{"compound": "Li3LaTi2Ta2O12", "space_group": "Pn-3", "method": "HSE", "formation enthalpy [eV per atom]": -2.98}
{"compound": "LiLa2VO6", "space_group": "C2", "system": "temperature: 300", "method": "r²SCAN", "lattice thermal conductivity along the c axis at 300 K (BTE, r2SCAN) [W m⁻¹ K⁻¹]": 6.04}
{"compound": "WMo2Se2S4", "space_group": "R3m", "method": "HSE06+D3", "formation enthalpy [eV per atom]": -0.85}
{"compound": "SnGeSeS", "space_group": "Pmc21", "method": "r2SCAN+rVV10", "shear modulus [GPa]": 22, "modulus of elasticity in tension [GPa]": 54}
{"compound": "MgZnSe2", "space_group": "R3m", "method": "r2SCAN+rVV10", "formation enthalpy [eV per atom]": -1.12}
{"compound": "Cs3RbSnO4", "space_group": "P21/c", "method": "r²SCAN", "cell volume per atom [A^3/atom]": 25.2}
{"compound": "LiTi2O4 spinel", "system": "double counting: following, bands: r2scan, kelvin: 600, wavelength: 5000", "method": "r2SCAN+DMFT at 600 K with no U on the anions", "band gap in the paramagnetic state (DMFT optics) [eV]": 0.0, "R(5000 nm) from DMFT [%]": 89, "optical absorption coefficient α at λ = 5000 nm (DMFT) [per μm]": 20.2, "DMFT optical spectral weight below 0.5 eV relative to band theory [%]": 79, "solar absorptance αs of a planar surface (DMFT) [%]": 79, "daylight transmittance of a 10 nm film of the metal from dynamical mean-field theory [%]": 95}
{"compound": "FeBe7GaB", "space_group": "R-3m", "method": "GGA-PBEsol", "total magnetic moment per atom [Bohr magnetons per atom]": 0.00}
{"compound": "Li3BO", "space_group": "R-3m", "method": "isotropic Eliashberg theory in PBEsol", "Tc (isotropic Migdal–Eliashberg) [K]": 3.1}
{"compound": "CsBa7Ta4Nb4O24", "space_group": "P4mm", "method": "r2SCAN, from the optical spectrum", "free-carrier plasma energy [eV]": 4.13}
{"compound": "Fe2WO6", "space_group": "P42/mnm", "method": "r2SCAN+U", "K0 [GPa]": 213}
{"compound": "LiMnAlF6", "space_group": "P321", "system": "temperature: 300", "method": "Boltzmann equation in PET-OMat, on a structure that the potential relaxed and DFT didn't", "remark": "without scattering by spins", "lattice contribution to the thermal conductivity along b at 300 K (Boltzmann transport, ML interatomic potential) [W m⁻¹ K⁻¹]": 2.48, "κph ∥ c (300 K, BTE, ML potential) [W m⁻¹ K⁻¹]": 2.79}